DFT results

At the rev-vdW-DF2 level, the band of the Si-O stretch of OH bonded to Si (mixed with the motion of the slab's own bonds; bend of OH bonded to Ge; 6 modes per cell) at the reacting site before the step Ge-O-H* + HfCl4 → Ge-O-HfCl3* + HCl (earlier: GeCl4 binds at O-H and loses Cl as HCl, then H2O replaces the grafted group's Cl with OH, releasing HCl (three times)) on α-cristobalite SiO2(101) surface with 4.9 single silanol groups per nm² (slab model with a cell area of 1.6 nm²) shows a mean length of the stretching bonds of 1.642 Å.